First-principles data

Calculations on Mn₂Ru(CN)₆ (manganese(II) hexacyanoruthenate(II)) (P3̄1m) with hybrid DFT (HSE06) yield a calculated band-gap energy of 4.54 eV.

Calculations on SnGa₂ZnAs₄ (I4̄) with r²SCAN+rVV10 yield a direction-averaged CLTE at 300 K (full QHA with r2SCAN) of 6.5 ppm/K and a percentage of the positive CTE contribution offset by negative-Grüneisen modes at 300 K (r2SCAN) of 10 %.

Calculations on Y₆N₅ (C2/m) with DFT (r2SCAN) yield an average volume per atom of 16.2 Å³ per atom.

Calculations on Ge₂IrO₆ (P4₂/mnm) (temperature: 300) with DFT (r2SCAN) (remark: without scattering by spins) yield a κL along the highest-κ direction at 300 K (r2SCAN, BTE) of 38.58 W/mK, an average lattice thermal conductivity κL at 300 K without isotope scattering (Boltzmann transport equation, r2SCAN) of 33.66 W/mK, an a-axis lattice thermal conductivity at 300 K (r2SCAN, phonon BTE) of 30.03 W/mK, a lattice thermal cond. κ_latt ∥ b (T = 300 K, r2SCAN, Boltzmann eq.) of 30.03 W/mK and a lattice thermal conductivity along the c axis at 300 K (BTE, r2SCAN) of 38.58 W/mK.

Calculations on Co₃BO₆ (Pnma) with DFT (r2SCAN) yield a maximum local moment m_max of 2.65 μB, a Js of 0.00 T and an energetic preference for ferromagnetism over the lowest-lying alternative ordering of -18 meV per magnetic atom.

With r²SCAN+rVV10, we obtain for Nb₄PTe₄ (Pbam) a ρ_calc of 6.46 g/cm³, an energy relative to competing phases of -36 meV per atom, a cohesive energy per atom of 5.24 eV atom⁻¹ and a N(EF) of 0.30 per eV per atom.

Calculations on Li3MgNiO2F3 (P4/nmm) with DFT (r2SCAN) yield a bulk modulus of 116 GPa.

With perturbation theory for the dielectric response (r²SCAN), we obtain for InBa₄Sb₃O₁₂ (I4₁/amd) an electronic dielectric constant used for the polaron calculation of 5.52.